Calculated properties

clean (010) surface of orthorhombic NiSi (Pnma, b < a and b < c), MoCl5 adsorbed on a full inhibitor layer of aniline (bound by aniline → C6H6N* + H*; 2.7 per nm²), less one molecule per cell,, surface cell area 1.13 nm²
functional: r2SCAN+rVV10
remark: the slab has a lower form
minimum Cl(molecule)–Ni(surface) distance: 2.30 Å
minimum Cl(molecule)–Si(surface) distance: 2.26 Å
minimum Mo(molecule)–Si(surface) distance: 2.43 Å
z(Mo, precursor) − z(top heavy atom, undisturbed layer): -2.3 Å
net QTAIM (Bader) charge of the adsorbed species: -1.54 e